| Compound | Case | Method | Remark | Result |
|---|---|---|---|---|
| monoclinic HfO2 | In atom occupying a Hf lattice site next to a S atom occupying an O lattice site (In(Hf)–S(O)), charge +1, on the O site with 3 Hf at 2.04 to 2.14 Å, atom: In with 6 O at 2.05 to 2.47 Å and 1 S at 2.42 Å, part of the defect | PBEsol ΔSCF on r2SCAN geometries | such values missed their lab check, which had only other elements | In 3d core-level binding energy shift relative to substitutional In on the Hf site in charge state -1 0.73 eV |
| Si0.5Ge0.5(100) with OH and H coadsorbed at the Si and Ge sites, respectively, of every dimer, on alternate sides of the row | surface O atom (bonded to Si, and to In of the adsorbate; level with the adsorbate-free surface's top heavy atom) beside the adsorbed product of the step O-H* + InMe3 → O-InMe2* + CH4, adsorbed at a surface density of 0.82 × 10¹⁴ per cm² | PBEsol ΔSCF on r2SCAN+rVV10 geometries | its lab check passed, but had no case like this; one random arrangement of the alloy; the product may have lower forms | O 1s binding energy (referenced to the vacuum level of the adsorbate-free surface, calibrated to one measured line) 534.39 eV |
| hydroxylated α-Al2O3(0001), with 15.3 bridging OH per nm² | C atom (in a molecule with no bond to the surface; bonded to 2 C and S) of intact adsorbed PhSH, coverage 0.73 per nm² | r2SCAN ΔSCF on r2SCAN+rVV10 geometries | its lab check passed, but had no case like this | C 1s binding energy (referenced to the vacuum level of the adsorbate-free surface, calibrated to one measured line) 290.05 eV |
| non-crystalline Ga-Zn oxide of metal composition Ga:Zn = 2:1 | Ga atom (bonded to 4 O; to 5 O without the defect; 2.28 Å from the defect) at an O vacancy (charge 0; the missing O was bonded to 2 Ga and 1 Zn; nearest metals Ga at 1.6 Å, Zn at 1.8 Å, Ga at 2.3 Å, Ga at 2.5 Å and Zn at 3.4 Å) | LAK on r2SCAN geometries | such values missed their lab check; a learned potential made the glass; the sign means little, as η is near 1 | ⁷¹Ga NMR quadrupolar coupling parameter C_Q 21.5 MHz |
| a-InGaZnO (In:Ga:Zn = 3:2:1) | O atom (bonded to 3 In and 1 Zn; 3.06 Å from the defect) at an O vacancy holding two H (charge +2; as one H on metal and a hydroxyl; the missing O was bonded to 1 In, 1 Ga and 1 Zn; nearest metals Zn at 1.9 Å, Ga at 1.9 Å, In at 2.3 Å, Ga at 3.3 Å and In at 3.7 Å) | LAK on r2SCAN geometries | such values missed their lab check; a learned potential made the glass; the sign means little, as η is near 1 | ¹⁷O quadrupolar coupling constant C_Q -1.91 MHz |
| P_Ru substitutional defect at the Σ7 (321)[-111] symmetric tilt GB in RuAl (CsCl type) | area per solute atom of 1.00 nm² | r2SCAN | not checked against measurements; the host has moments that may be an artifact | Rice-Wang strengthening energy per solute atom (positive = strengthening, negative = embrittling), solute in its most stable site on either fracture surface -1.58 eV; solute-induced change in work of separation, with the solute at its most stable site on either fracture surface -0.25 J m-2; ΔE_seg,surf vs substitutional site in bulk RuAl, most stable site on either fracture surface, negative if bound -2.94 eV |
| Cl substituting for Ir at the Σ5 (310)[001] symmetric tilt grain boundary in CsCl-type IrAl | one solute atom per 0.85 nm² | RPBE | not checked against measurements | solute segregation energy to the energetically preferred site from a substitutional site in bulk IrAl (negative if bound) -1.72 eV |
| N2H4(ads) on I-precovered Mo(321) with an I areal density of 5.4 × 10^14 cm⁻² | cell cross-section 1.11 nm^2 | r2SCAN+rVV10//rev-vdW-DF2 | the same calculation in rev-vdW-DF2 missed its lab check on clean surfaces | adsorption energy E_ads (negative = bound) -1.41 eV; adsorption energy difference from the bare surface (positive if weaker) 0.65 eV |